First-principles data

## 4H-SiC [P63mc], B on C's site, 4H polytype, charge 0, spin 1/2, on the quasi-cubic site of C, about C1 symmetry, nucleus: C with 4 Si at 1.87 to 1.90 Å, 3.15 Å from the atom with the most spin
DD-PBE0 on HSE06 geometries results
¹³C Fermi contact term a: 1.98 MHz
¹³C anisotropic hyperfine parameter b (A∥ = a + 2b): 2.82 MHz
net spin within the atom's Voronoi cell: 0.023 electrons